{"formula": "NH4Sn(HPO4)F", "sg": "Pnma, orthorhombic", "xc": "r²SCAN+rVV10", "electrons per atom (filled shells, Sn 5p)": 1.1, "band centre from the valence band top (filled shells, Sn 5p) [eV]": -3.28, "electrons per atom (filled shells, P 3p)": 1.1, "band centre from the valence band top (filled shells, P 3p) [eV]": -5.97, "electrons per atom (filled shells, O 2p)": 5.0, "band centre from the valence band top (filled shells, O 2p) [eV]": -3.73}
{"formula": "Y5MgIn4", "sg": "P4/mmm, tetragonal", "xc": "DFT-r2SCAN", "electrons per atom (filled shells, Y 4d)": 2.2, "band centre from the Fermi level (filled shells, Y 4d) [eV]": -1.73, "electrons per atom (filled shells, In 5s)": 1.2, "band centre from the Fermi level (filled shells, In 5s) [eV]": -5.88, "electrons per atom (filled shells, In 5p)": 2.3, "band centre from the Fermi level (filled shells, In 5p) [eV]": -2.14}
{"formula": "ZrMnGe", "sg": "P4/nmm, tetragonal", "xc": "DFT-r2SCAN", "electrons per atom (filled shells, Ge 4p)": 3.3, "band centre from the Fermi level (filled shells, Ge 4p) [eV]": -3.25}
{"formula": "Mn4GaSiC2", "sg": "P-6m2, hexagonal", "xc": "DFT-r2SCAN", "electrons per atom (filled shells, Mn 3d)": 5.7, "band centre from the Fermi level (filled shells, Mn 3d) [eV]": -3.01, "electrons per atom (filled shells, Ga 4s)": 1.1, "band centre from the Fermi level (filled shells, Ga 4s) [eV]": -7.00, "electrons per atom (filled shells, Ga 4p)": 2.4, "band centre from the Fermi level (filled shells, Ga 4p) [eV]": -4.11}
{"formula": "Ti5Ge3N", "sg": "P6_3/mcm, hexagonal", "xc": "DFT-r2SCAN", "electrons per atom (filled shells, Ti 3d)": 2.9, "band centre from the Fermi level (filled shells, Ti 3d) [eV]": -2.04, "electrons per atom (filled shells, Ge 4s)": 1.4, "band centre from the Fermi level (filled shells, Ge 4s) [eV]": -9.21, "electrons per atom (filled shells, Ge 4p)": 3.2, "band centre from the Fermi level (filled shells, Ge 4p) [eV]": -3.16}
{"formula": "Nd5As2O10Cl", "sg": "C2/m, monoclinic", "xc": "DFT-r2SCAN", "electrons per atom (filled shells, Nd 5d)": 1.2, "band centre from the valence band top (filled shells, Nd 5d) [eV]": -2.72, "electrons per atom (filled shells, As 4s)": 1.3, "band centre from the valence band top (filled shells, As 4s) [eV]": -6.80, "electrons per atom (filled shells, As 4p)": 1.8, "band centre from the valence band top (filled shells, As 4p) [eV]": -3.83}
{"formula": "Ag3TiF8", "sg": "C222, orthorhombic", "xc": "DFT-r2SCAN", "electrons per atom (filled shells, Ag 4d)": 9.7, "band centre from the Fermi level (filled shells, Ag 4d) [eV]": -1.81, "electrons per atom (filled shells, Ti 3d)": 1.7, "band centre from the Fermi level (filled shells, Ti 3d) [eV]": -5.60, "electrons per atom (filled shells, F 2p)": 5.6, "band centre from the Fermi level (filled shells, F 2p) [eV]": -4.38}
{"formula": "YAu2Ga", "sg": "R-3m, rhombohedral", "xc": "DFT-r2SCAN", "electrons per atom (filled shells, Ga 4p)": 2.5, "band centre from the Fermi level (filled shells, Ga 4p) [eV]": -3.33}
{"formula": "BaCrCoP2", "sg": "I-4m2", "xc": "DFT-r2SCAN", "electrons per atom (filled shells, Ba 5p)": 6.0, "band centre from the Fermi level (filled shells, Ba 5p) [eV]": -13.85, "electrons per atom (filled shells, Cr 3d)": 5.2, "band centre from the Fermi level (filled shells, Cr 3d) [eV]": -2.23, "electrons per atom (filled shells, Co 3d)": 7.9, "band centre from the Fermi level (filled shells, Co 3d) [eV]": -1.95}
{"formula": "Ni8Si2B", "sg": "C2/m", "xc": "DFT-r2SCAN", "electrons per atom (filled shells, Ni 3d)": 8.9, "band centre from the Fermi level (filled shells, Ni 3d) [eV]": -2.08, "electrons per atom (filled shells, Si 3p)": 3.1, "band centre from the Fermi level (filled shells, Si 3p) [eV]": -4.91, "electrons per atom (filled shells, B 2p)": 2.8, "band centre from the Fermi level (filled shells, B 2p) [eV]": -4.44}
{"formula": "La2AgZn3Sn4", "sg": "P-4m2", "xc": "DFT-r2SCAN", "electrons per atom (filled shells, La 5d)": 2.2, "band centre from the Fermi level (filled shells, La 5d) [eV]": -2.73, "electrons per atom (filled shells, La 4f)": 0.2, "band centre from the Fermi level (filled shells, La 4f) [eV]": -1.39, "electrons per atom (filled shells, Ag 4d)": 9.8, "band centre from the Fermi level (filled shells, Ag 4d) [eV]": -5.58}
{"formula": "ErPdGa", "sg": "Pnma", "xc": "DFT-r2SCAN", "electrons per atom (filled shells, Er 5d)": 2.0, "band centre from the Fermi level (filled shells, Er 5d) [eV]": -2.60, "electrons per atom (filled shells, Pd 4d)": 9.2, "band centre from the Fermi level (filled shells, Pd 4d) [eV]": -3.65, "electrons per atom (filled shells, Ga 4s)": 1.2, "band centre from the Fermi level (filled shells, Ga 4s) [eV]": -6.69}
{"formula": "C21H12Cl2N2O3", "sg": "P-1, triclinic", "xc": "r²SCAN+rVV10", "electrons per atom (filled shells, C 2p)": 2.7, "band centre from the valence band top (filled shells, C 2p) [eV]": -4.96, "electrons per atom (filled shells, H 1s)": 0.7, "band centre from the valence band top (filled shells, H 1s) [eV]": -6.09, "electrons per atom (filled shells, O 2p)": 4.6, "band centre from the valence band top (filled shells, O 2p) [eV]": -4.16}
{"formula": "ZnTiN2 (zinc titanium nitride)", "sg": "P3m1, trigonal", "xc": "DFT-r2SCAN", "electrons per atom (filled shells, Zn 3d)": 9.9, "band centre from the valence band top (filled shells, Zn 3d) [eV]": -6.52, "electrons per atom (filled shells, Ti 3d)": 2.2, "band centre from the valence band top (filled shells, Ti 3d) [eV]": -3.65, "electrons per atom (filled shells, N 2p)": 4.4, "band centre from the valence band top (filled shells, N 2p) [eV]": -3.35}
{"formula": "NbFe4Ag", "sg": "F-43m, cubic", "xc": "DFT-r2SCAN", "electrons per atom (filled shells, Nb 4d)": 4.4, "band centre from the Fermi level (filled shells, Nb 4d) [eV]": -2.45, "electrons per atom (filled shells, Fe 3d)": 6.8, "band centre from the Fermi level (filled shells, Fe 3d) [eV]": -2.54, "electrons per atom (filled shells, Ag 4d)": 9.7, "band centre from the Fermi level (filled shells, Ag 4d) [eV]": -5.36}
{"formula": "Mo3Se2S2", "sg": "P1, triclinic", "xc": "DFT-r2SCAN", "electrons per atom (filled shells, Mo 4d)": 5.2, "band centre from the Fermi level (filled shells, Mo 4d) [eV]": -2.82, "electrons per atom (filled shells, Se 4p)": 4.3, "band centre from the Fermi level (filled shells, Se 4p) [eV]": -3.16, "electrons per atom (filled shells, S 3p)": 4.4, "band centre from the Fermi level (filled shells, S 3p) [eV]": -4.19}